First-principles data

Fe (space group I4/mmm) (+1.2% uniaxial strain along [001]) was studied in GGA-PBE, where its mean transverse strain equals -0.197 %.
Within GGA-PBEsol, phenacite-type Ge3N4 (+0.5% uniaxial strain along [1-100]) is found to have a mean transverse strain of -0.152 %.
TaNbCN (space group P4/mmm) (+4.5% uniaxial strain along [001]) was studied in r²SCAN, where its mean transverse strain equals -0.712 %.
Within GGA-PBEsol, HfCo2Si (space group P4/mmm) (-0.5% uniaxial strain along [110]) is found to have a mean transverse strain of 0.163 %.
Within GGA-PBEsol, NbZrSi2O8 (space group I-4m2) (+3.6% uniaxial strain along [001]) is found to have a mean transverse strain of -1.171 %.
2H-WSe2 (space group P63/mmc) (-1.5% uniaxial strain along [0001]) was studied in PBE+D3(BJ), where its mean transverse strain equals 0.096 %.
Na2LaNdO4 (space group I-4m2) (+2% uniaxial strain along [110]) was studied in GGA-PBEsol, where its mean transverse strain equals -0.729 %.
In3GaSe3S (space group P3m1) (+1.6% uniaxial strain along [11-20]) was studied in PBE+D3(BJ), where its mean transverse strain equals -0.428 %.